| Formula | Symmetry | Method | Modulus of rigidity [GPa] | Young's modulus [GPa] |
|---|---|---|---|---|
| orthorhombic ScCu | Pnma | r²SCAN | 30 | 82 |
| monoclinic sodium silicide (NaSi) | C2/c | r²SCAN | 11 | 28 |
| Nd2MgNi2 | P4/mbm | r²SCAN | 25 | 67 |
| rhombohedral SrBiGaTiO₆ | R3 | r²SCAN+U | 68 | 174 |
| cubic Sc₆Ni₁₆Ge₇ | Fm-3m | r²SCAN | 76 | 198 |
| orthorhombic VCoB₃ | Cmcm | r²SCAN+rVV10 | 227 | 547 |
| orthorhombic BiSbS₃ | Pnma | r²SCAN+D4 | 18 | 46 |
| trigonal Ge₃TeSe₂ | P-3m1 | r²SCAN+rVV10 | 20 | 50 |
| orthorhombic La₂ZrSe₅ | Pnma | r²SCAN | 32 | 84 |
| orthorhombic NiRh₃B₃ | Pnma | r²SCAN | 79 | 217 |
| cubic lutetium stannate (Lu₂Sn₂O₇) | Fd-3m | r²SCAN+rVV10 | 106 | 271 |
| orthorhombic Cu₂ZnSiTe₂S₂ | Fmm2 | r²SCAN+rVV10 | 31 | 80 |